Computed values

At the r²SCAN level, AuPtScY (space group F-43m) shows a computed band gap with SOC of 0.00 eV.
At the r²SCAN level, Na4AuSn (space group Fmmm) shows a computed band gap with SOC of 0.00 eV.
At the r²SCAN level, ThY2 (space group R-3m) shows a computed band gap with SOC of 0.00 eV.
According to HSE06, LaMg2Sb2 (space group Cmcm) has a computed band gap with SOC of 0.00 eV.